First-principles data

Calculations on the V_As-H_i associate in gallium arsenide (spin-polarized, total moment 1 μB at charge state -1 and 0 μB at charge state -2) with DD-r2SCAN (remark: one charge is never the lowest (negative U); the same atoms are lower as another defect) yield a ΔQ in the one-dimensional configuration coordinate diagram (-1/-2) of 13.39 amu^½ Å and a largest atomic displacement between the -1 and -2 charge states of 1.29 Å.

With B2GP-PLYP-D3(BJ)//ωB97X-D3(BJ), we obtain for the gas-phase dissociation Sb(SiMe3)Cl2 → SbCl2 + SiMe3 (remark: not checked against measurements) a bond dissociation energy (BDE) at 0 K of 2.59 eV.